r2SCAN run on V₃Be in Pm3̄n, #223 finished: calculated electronic band gap = 0.0 eV
r²SCANh run on RbFeZnAs2 in I-4m2 finished: calculated electronic band gap = 0.9 eV
PBE run on Te in F222, #22 finished: calculated electronic band gap = 0.0 eV [expt.: Te (trigonal): band gap = 0.33 eV (300 K, direct)]
HSE06 run on ZrTiBr₄ in Pmn2₁, #31 finished: calculated electronic band gap = 0.8 eV
r²SCAN+rVV10 run on CsVS₂ in Immm, #71 finished: calculated electronic band gap = 0.7 eV
DD-r²SCANH with spin-orbit coupling run on BaZnO2 in I-42d finished: calculated electronic band gap = 5.0 eV
r2SCAN run on U₂Rh₆B in Fm3̄m, #225, no spin finished: calculated electronic band gap = 0.0 eV
PBE run on MgV₇H₈ in Fm3̄m, #225 finished: calculated electronic band gap = 0.0 eV